Computed values

## C7H4ONBr (space group P2_1)
r2SCAN+SOC results
spin splitting of the valence band: 5 meV
spin splitting of the conduction band: 0.00 meV

## hafnium oxide (HfO2) (space group Pmn2_1)
r2SCAN+SOC results
spin splitting of the valence band: 0.00 meV
spin splitting of the conduction band: 150 meV

## Li2SiAs2 (space group Ibam)
r2SCAN+SOC results
spin splitting of the valence band: 0.00 meV
spin-splitting coefficient αVB: 0.00 eV Å
spin splitting of the conduction band: 0.00 meV
conduction-band spin-splitting coefficient α: 0.00 eV Å

## thallium magnesium fluoride (Tl2MgF4) (space group I4/mmm)
r2SCAN+SOC results
spin splitting of the valence band: 0.00 meV
spin-splitting coefficient αVB: 0.00 eV Å
spin splitting of the conduction band: 0.00 meV
conduction-band spin-splitting coefficient α: 0.00 eV Å

## rubidium silver hafnium fluoride (RbAgHfF6) (space group P-31c)
r2SCAN+SOC results
spin splitting of the valence band: 0.00 meV
spin-splitting coefficient αVB: 0.00 eV Å
spin splitting of the conduction band: 0.00 meV
conduction-band spin-splitting coefficient α: 0.00 eV Å

## K2UOS3 (space group Immm)
r2SCAN+SOC results
spin splitting of the valence band: 0.00 meV
spin-splitting coefficient αVB: 0.00 eV Å
spin splitting of the conduction band: 0.00 meV
conduction-band spin-splitting coefficient α: 0.00 eV Å

## C9H7FO2S (space group P-1)
r2SCAN+SOC results
spin splitting of the valence band: 0.00 meV
spin-splitting coefficient αVB: 0.00 eV Å
spin splitting of the conduction band: 0.00 meV
conduction-band spin-splitting coefficient α: 0.00 eV Å

## lanthanum yttrium oxide (La3Y13O24) (space group P1)
r2SCAN+SOC results
spin splitting of the valence band: 21 meV
spin splitting of the conduction band: 0.00 meV

## C3HI2NS (space group P2_1/c)
r2SCAN+SOC results
spin splitting of the valence band: 0.00 meV
spin-splitting coefficient αVB: 0.00 eV Å
spin splitting of the conduction band: 0.00 meV
conduction-band spin-splitting coefficient α: 0.00 eV Å

## Au2O3 (space group Fdd2)
r2SCAN+SOC results
spin splitting of the valence band: 30 meV
spin splitting of the conduction band: 85 meV

## intermetallic BaCaSn (space group Pnma)
r2SCAN+SOC results
spin splitting of the valence band: 0.00 meV
spin-splitting coefficient αVB: 0.00 eV Å
spin splitting of the conduction band: 0.00 meV
conduction-band spin-splitting coefficient α: 0.00 eV Å

## NH4Sb4F13 (space group I-4)
r2SCAN+SOC results
spin splitting of the valence band: 0.00 meV
spin splitting of the conduction band: 2 meV

## C13H7F6N5 (space group C2/c)
r2SCAN+SOC results
spin splitting of the valence band: 0.00 meV
spin-splitting coefficient αVB: 0.00 eV Å
spin splitting of the conduction band: 0.00 meV
conduction-band spin-splitting coefficient α: 0.00 eV Å

## barium yttrium fluoride (BaYF6) (space group P-1)
r2SCAN+SOC results
spin splitting of the valence band: 0.00 meV
spin-splitting coefficient αVB: 0.00 eV Å
spin splitting of the conduction band: 0.00 meV
conduction-band spin-splitting coefficient α: 0.00 eV Å

## Ca7H12Cl2 (space group P-6)
r2SCAN+SOC results
spin splitting of the valence band: 0.00 meV
spin splitting of the conduction band: 4 meV

## α-cristobalite GaPO4
r2SCAN+SOC results
spin splitting of the valence band: 0.00 meV
spin splitting of the conduction band: 0.00 meV

## cesium vanadium sulfide (Cs4V2S7) (space group C2/m)
r2SCAN+SOC results
spin splitting of the valence band: 0.00 meV
spin-splitting coefficient αVB: 0.00 eV Å
spin splitting of the conduction band: 0.00 meV
conduction-band spin-splitting coefficient α: 0.00 eV Å

## magnesium indium sulfide (MgIn2S4) (space group P4_122)
r2SCAN+SOC results
spin splitting of the valence band: 0.00 meV
spin splitting of the conduction band: 0.00 meV

## La2SeF4 (space group P4_2/mnm)
r2SCAN+SOC results
spin splitting of the valence band: 0.00 meV
spin-splitting coefficient αVB: 0.00 eV Å
spin splitting of the conduction band: 0.00 meV
conduction-band spin-splitting coefficient α: 0.00 eV Å

## copper gold indium oxide (CuAu2InO6) (space group C2/c)
r2SCAN+SOC results
spin splitting of the valence band: 0.00 meV
spin-splitting coefficient αVB: 0.00 eV Å
spin splitting of the conduction band: 0.00 meV
conduction-band spin-splitting coefficient α: 0.00 eV Å

## Ca4O3(OH)2 (space group P-3m1)
r2SCAN+SOC results
spin splitting of the valence band: 0.00 meV
spin-splitting coefficient αVB: 0.00 eV Å
spin splitting of the conduction band: 0.00 meV
conduction-band spin-splitting coefficient α: 0.00 eV Å

## barium telluride (BaTe2) (space group C2/c)
r2SCAN+SOC results
spin splitting of the valence band: 0.00 meV
spin-splitting coefficient αVB: 0.00 eV Å
spin splitting of the conduction band: 0.00 meV
conduction-band spin-splitting coefficient α: 0.00 eV Å

## SiO2 (space group C2/m)
r2SCAN+SOC results
spin splitting of the valence band: 0.00 meV
spin-splitting coefficient αVB: 0.00 eV Å
spin splitting of the conduction band: 0.00 meV
conduction-band spin-splitting coefficient α: 0.00 eV Å

## K2Ca3Si3O10 (space group P-1)
r2SCAN+SOC results
spin splitting of the valence band: 0.00 meV
spin-splitting coefficient αVB: 0.00 eV Å
spin splitting of the conduction band: 0.00 meV
conduction-band spin-splitting coefficient α: 0.00 eV Å